First-principles data

At the BEEF-vdW level, the barium lanthanum copper sulfide BaLaCuS3 (space group No. 11) shows a mean electron mass of 0.67 m_e. According to HSE03, the (010) face of Ag2H2F5 (space group No. 71) (9.6 Å thick film) (remark: doubtful: it includes the strain energy of another functional's geometry) has a surface energy of 0.09 J/m2. At the r²SCAN level, a Zn dopant on a Cu site (Zn_Cu) in Cu2CdGeS2Se2 (space group No. 5) (sublattice concentration 1/8) shows a lattice constant a of 12.18 Å, a lattice constant b of 5.658 Å, a lattice constant c of 5.668 Å, a mean distance from the doped site to its 4 nearest neighbours of 2.412 Å and a change in volume per atom of 1.836 %. At the CAM-B3LYP level, neutral interstitial Mg (Mg_i) in MgZn7SSe7 (space group No. 8) (supercell size: 32 atoms) (remark: doubtful) shows a calculated widest gap near the Fermi level of 3.522 eV. At the HISS level, GaAl3P3As (space group No. 156) shows a calculated smallest direct gap of 2.757 eV. At the r²SCAN level, the neutral H interstitial (H_i) in lanthanum nickel platinum oxide La2NiPtO6 (space group No. 12) (supercell size: 30 atoms) (remark: not the ground state) shows a net spin moment of the cell of 5 μB and a largest spin moment on one atom of 1.594 μB. According to PBEsol0, BiSb5Se6Te3 (space group No. 1) has a calculated widest gap near the Fermi level of 1.322 eV and a calculated gap between filled and empty levels of 1.322 eV. According to r²SCAN, Zr substituting for Ti in Ti2InN (space group P63/mmc) (1 in 16) has a lattice constant a of 3.086 Å, a lattice constant c of 14.09 Å, a mean distance from the doped site to its 3 nearest neighbours of 2.219 Å and a change in volume per atom of 1.517 %.